BaTe2 (I4/mcm) was studied in r2SCAN+rVV10, where its K0 equals 33 GPa. La4FeOS6 (Cm, monoclinic) was studied in DFT-r2SCAN, where its K0 equals 69 GPa. Within DFT-r2SCAN, Cu2MgSe2 (Pnnm, orthorhombic) is found to have a K0 of 77 GPa. Within DFT-r2SCAN, NiPtSn2 (P-3m1) is found to have a K0 of 134 GPa.